Formula & Symmetry & System & Functional & Mean density of states in a window of roughly ±0.2 eV centred on EF [states/eV per atom] \\
\hline
Ti2CTe2 & I4/mmm & - & rev-vdW-DF2 & 0.939 \\
Zr5C2N3 & R-3m & -1.2% biaxial strain in the (0001) plane & PBE & 0.250 \\